DFT results

| Compound | System | Theory | Remark | Lower-bound log10 uptake selectivity (rate on H-terminated Ge over rate on SiO2) at 400 °C | Lower-bound log10 uptake selectivity (rate on H-terminated Ge over rate on SiO2) at 500 °C | Lower-bound log10 uptake selectivity (rate on H-terminated Ge over rate on SiO2) at 600 °C | High end of the range of log10(rate of uptake on Ge with H termination / rate on SiO2) at 400 °C | High end of the range of log10(rate of uptake on Ge with H termination / rate on SiO2) at 500 °C | High end of the range of log10(rate of uptake on Ge with H termination / rate on SiO2) at 600 °C |
|---|---|---|---|---|---|---|---|---|---|
| H-terminated Ge(100)-(2×1) (one H per dimer atom) vs. a-SiO2 (4.1 OH/nm²) | initial uptake of BCl3 with no inhibitor, precursor partial pressure 10 Pa | transition-state theory on optB88-vdW//r²SCAN+rVV10 (no better than guessing on published processes) | r2SCAN+rVV10 missed its lab check on sticking probabilities; first steps on ideal surfaces, not a film's selectivity; one patch of a glass that a learned potential made; the limits are for a further step that takes 1 s or no time; the slab has a lower form; this approach missed its lab check on selectivity | -10.5 | -9.1 | -8.0 | -3.4 | -3.0 | -2.6 |